Calculated properties

According to r²SCAN, Y2TaNbO8 in C2 has an average ε∞ of 4.385 and a mean long-wavelength refractive index of 2.094.
According to GGA-PBEsol, CaO₆SrTi₂ in I4̄2m, no. 121 has an average ε∞ of 6.359, a mean long-wavelength refractive index of 2.522 and a birefringence (ne − no) of 0.012.
At the GGA-PBEsol level, InAlO3 in R32 shows an average ε∞ of 4.128, a mean long-wavelength refractive index of 2.032 and a birefringence (ne − no) of -0.077.
According to r²SCAN+D3(BJ), willemite-II N₄Si₃ in I4̄3d, no. 220 has an average ε∞ of 4.386. Experimentally, N4Si3 (amorphous) has an electronic permittivity of 4.2.
According to GGA-PBEsol, Na₂S₂Zn in Ibam, no. 72 has an average ε∞ of 4.412 and a mean long-wavelength refractive index of 2.100.
At the GGA-PBEsol level, GeO₇ScSiY in P1, no. 1 shows an average ε∞ of 3.589 and a mean long-wavelength refractive index of 1.894.
According to GGA-PBE, F₄GeSn in C222₁, no. 20 has an average ε∞ of 3.009 and a mean long-wavelength refractive index of 1.734.
At the GGA-PBEsol level, In₃O₆Sc in R3, no. 146 shows an average ε∞ of 4.832.